Calculated properties

According to r2SCAN+rVV10//rev-vdW-DF2, the reaction N2H4* → 2 NH2* on Mo(110) precovered with 1.1 PhMe per nm² (1.75 nm² cell) (remark: the same calculation in rev-vdW-DF2 missed its lab check on clean surfaces' barriers) has an energy barrier for the surface reaction from the adsorbed initial state of 0.37 eV and a reverse Ea relative to isolated adsorbed products of 3.20 eV.
According to r2SCAN+rVV10//rev-vdW-DF2, dissociation of adsorbed Ru(dmbd)(CO)3 into adsorbed Ru(CO)3 and adsorbed dmbd on Ru(0001) carrying 7.5 preadsorbed CO per nm² (1.59 nm² cell, dmbd: 2,3-dimethylbutadiene) (remark: the same calculation in rev-vdW-DF2 missed its lab check on clean surfaces' barriers; DFT didn't follow the whole path; an earlier saddle may be higher) has an energy barrier for the surface reaction from the adsorbed initial state of 2.10 eV and a transition-state energy relative to the gas-phase reactant of -1.84 eV.
According to r2SCAN+rVV10//rev-vdW-DF2, the reaction Ni(tmeda)Cl2* → Ni(tmeda)Cl* + Cl* on Ni/Si-terminated NiSi(111) precovered with 5.2 CH3 per nm² (1.54 nm² cell, tmeda: tetramethylethylenediamine) (remark: the same calculation in rev-vdW-DF2 missed its lab check on clean surfaces' barriers; DFT didn't follow the whole path; may be bound too weakly, as this method favours another spin) has an energy barrier for the surface reaction from the adsorbed initial state of 0.73 eV and a transition-state energy relative to the gas-phase reactant of 0.64 eV.
At the optB88-vdW//rev-vdW-DF2 level, the reaction Ir(EtCp)(chd)* → Ir(cyclo[CH2CHCHCHCHCH])(EtCp)* + H* on Ir(111) precovered with 5.6 CO per nm² (1.61 nm² cell, chd: 1,3-cyclohexadiene) (remark: the same calculation in rev-vdW-DF2 missed its lab check on clean surfaces' barriers) shows an energy barrier for the surface reaction from the adsorbed initial state of 0.70 eV and a ΔETS relative to the clean surface (gas-phase reference for both) of 0.16 eV.
According to RPBE//rev-vdW-DF2, the surface reaction HCl(a) → Cl(a) + H(a) over Si-terminated CoSi2(111) precovered by Cl at 9.9 per nm² (1.12 nm² of surface per periodic cell) (remark: the surface itself rearranges; the layer rearranges into a lower form than its reference; the layer has a lower arrangement that the search missed; counts from the reactant's rearranged layer; may include a further rebuilding of the surface) has an energy barrier for the surface reaction from the adsorbed initial state of 1.66 eV.
At the r2SCAN+rVV10//rev-vdW-DF2 level, the elementary step N2H4* + * → NH2NH* + H* on Pt(111) (remark: the same calculation in rev-vdW-DF2 missed its lab check) shows an energy barrier for the surface reaction from the adsorbed initial state of 0.74 eV and a transition-state energy relative to the gas-phase reactant of -1.00 eV.
According to RPBE//rev-vdW-DF2, the reaction Al(CH3CH(CH2)CH3)2(CH2CHCH2)* → Al(CH3CH(CH2)CH3)(CH2CHCH2)* + CH3CH(CH2)CH3* on Al-terminated Ni2Al3(10-11) (remark: the barrier may be too low, as DFT didn't follow the whole path) has an energy barrier for the surface reaction from the adsorbed initial state of 0.39 eV and a transition-state energy relative to the gas-phase reactant of -0.40 eV.
At the RPBE//rev-vdW-DF2 level, the elementary step BHCl* + * → BH* + Cl* on Rh(100) shows an energy barrier for the surface reaction from the adsorbed initial state of 0.04 eV.
According to optB88-vdW//rev-vdW-DF2, the reaction HfI4* → HfI3* + I* on Si-terminated HfSi(210) (axes b < c < a) (remark: the same calculation in rev-vdW-DF2 missed its lab check) has an energy barrier for the surface reaction from the adsorbed initial state of 0.19 eV and a transition-state energy relative to the gas-phase reactant of -3.20 eV.
At the rev-vdW-DF2 level, Al(C2H5)2* dissociating to Al(C2H5)* + C2H5* on Al/Cu-terminated η2 CuAl(001) in the b < c < a axis convention (remark: this method missed its lab check) shows an energy barrier for the surface reaction from the adsorbed initial state of 0.32 eV.
According to RPBE//rev-vdW-DF2, *CH2NH → *CH2N + *H on the Si/Ti-terminated Ti5Si3(0001) facet (remark: the program warned about an electronic state) has an energy barrier for the surface reaction from the adsorbed initial state of 0.51 eV and a transition-state energy relative to the gas-phase reactant of -1.29 eV.
At the optB88-vdW//rev-vdW-DF2 level, the dissociation step RuCl2(CO)3(a) → RuCl2(CO)2(a) + CO(a) on the Al-terminated RuAl(100) slab with extra Al preadsorbed at an areal density of 14.9 nm⁻² (1.07 nm² of surface per periodic cell) (remark: the same calculation in rev-vdW-DF2 missed its lab check on clean surfaces' barriers; it may split as it lands; the layer is metastable; only an estimate, as no saddle converged; further bonds break past the saddle) shows an energy barrier for the surface reaction from the adsorbed initial state of 0.77 eV.